First-principles data

La-Zn-In compound La4ZnIn (space group C2/m); r2SCAN meta-GGA; 5d-projected electron count per La site in the occupied bands: 2.3; centroid of the occupied La 5d PDOS (EF = 0): -1.25 eV; 4f-projected electron count per La site in the occupied bands: 0.1; centroid of the occupied La 4f PDOS (EF = 0): -0.79 eV; 3d-projected electron count per Zn site in the occupied bands: 9.9; centroid of the occupied Zn 3d PDOS (EF = 0): -7.18 eV
C13H19N3O5 (space group P21); r²SCAN+rVV10; 2p-projected electron count per C site in the occupied bands: 2.6; normalized first moment of the occupied C 2p projected density of states about the VBM: -5.51 eV; 1s-projected electron count per H site in the occupied bands: 0.5; normalized first moment of the occupied H 1s projected density of states about the VBM: -6.92 eV; 2p-projected electron count per O site in the occupied bands: 4.8; normalized first moment of the occupied O 2p projected density of states about the VBM: -4.37 eV
Mn4GeSiC2 (space group P-6m2); r2SCAN meta-GGA; 3d-projected electron count per Mn site in the occupied bands: 5.7; centroid of the occupied Mn 3d PDOS (EF = 0): -2.97 eV; 4s-projected electron count per Ge site in the occupied bands: 1.5; centroid of the occupied Ge 4s PDOS (EF = 0): -9.46 eV; 4p-projected electron count per Ge site in the occupied bands: 2.9; centroid of the occupied Ge 4p PDOS (EF = 0): -4.46 eV
Sr4OBr6 (space group P63mc); r²SCAN+rVV10; 2p-projected electron count per O site in the occupied bands: 5.4; normalized first moment of the occupied O 2p projected density of states about the VBM: -0.28 eV; 4p-projected electron count per Br site in the occupied bands: 5.7; normalized first moment of the occupied Br 4p projected density of states about the VBM: -1.50 eV
yttrium ruthenium fluoride (YRuF6) (space group R-3); r2SCAN meta-GGA; 4d-projected electron count per Y site in the occupied bands: 0.9; normalized first moment of the occupied Y 4d projected density of states about the VBM: -6.01 eV; 4d-projected electron count per Ru site in the occupied bands: 6.0; normalized first moment of the occupied Ru 4d projected density of states about the VBM: -2.33 eV; 2p-projected electron count per F site in the occupied bands: 5.6; normalized first moment of the occupied F 2p projected density of states about the VBM: -5.44 eV
Pt-Cu-Au compound Pt4Cu4Au5 (space group I4/m); r2SCAN meta-GGA; 5d-projected electron count per Pt site in the occupied bands: 9.2; centroid of the occupied Pt 5d PDOS (EF = 0): -2.82 eV; 3d-projected electron count per Cu site in the occupied bands: 9.8; centroid of the occupied Cu 3d PDOS (EF = 0): -2.22 eV; 5d-projected electron count per Au site in the occupied bands: 9.7; centroid of the occupied Au 5d PDOS (EF = 0): -4.53 eV
Ni-Pt compound Ni5Pt6 (space group P1); r2SCAN meta-GGA; 3d-projected electron count per Ni site in the occupied bands: 8.7; centroid of the occupied Ni 3d PDOS (EF = 0): -2.19 eV; 5d-projected electron count per Pt site in the occupied bands: 9.0; centroid of the occupied Pt 5d PDOS (EF = 0): -3.70 eV
Y-Ag-Sn compound Y4Ag3Sn (space group I4/mmm); r2SCAN meta-GGA; 5p-projected electron count per Sn site in the occupied bands: 3.3; centroid of the occupied Sn 5p PDOS (EF = 0): -2.38 eV
NbS2 (niobium disulphide) (space group R-3m); r²SCAN+rVV10; 4d-projected electron count per Nb site in the occupied bands: 4.0; 3p-projected electron count per S site in the occupied bands: 4.4; centroid of the occupied S 3p PDOS (EF = 0): -3.72 eV
Pd-Cd compound Pd5Cd (space group Cmmm); r2SCAN meta-GGA; 4d-projected electron count per Pd site in the occupied bands: 9.4; centroid of the occupied Pd 4d PDOS (EF = 0): -2.34 eV; 4d-projected electron count per Cd site in the occupied bands: 10; centroid of the occupied Cd 4d PDOS (EF = 0): -8.58 eV
barium copper titanium fluoride (Ba2CuTi2F14) (space group C2/c); r²SCAN+U; 5p-projected electron count per Ba site in the occupied bands: 6.0; normalized first moment of the occupied Ba 5p projected density of states about the VBM: -9.51 eV; 3d-projected electron count per Cu site in the occupied bands: 9.1; normalized first moment of the occupied Cu 3d projected density of states about the VBM: -2.07 eV; 3d-projected electron count per Ti site in the occupied bands: 1.7; normalized first moment of the occupied Ti 3d projected density of states about the VBM: -3.96 eV
C24H26N4O14 (space group P-1); r²SCAN+rVV10; 2p-projected electron count per N site in the occupied bands: 2.7; normalized first moment of the occupied N 2p projected density of states about the VBM: -5.28 eV